Calculated properties

Compound & Case & Method & Remark & Stable charge state q for E$_{F}$ anywhere in the Si$_{0.75}$Ge$_{0.25}$ band gap [e] \\
\hline
O vacancy near the interface of nitrided SiO2 on Si0.75Ge0.25(110) strained to Si & a-SiO$_{2}$ side, 0.6 Å from interface 1, site with 2 Si nearest neighbors & HSE06 & one site in one model; shallow levels aren't counted & 0.00 \\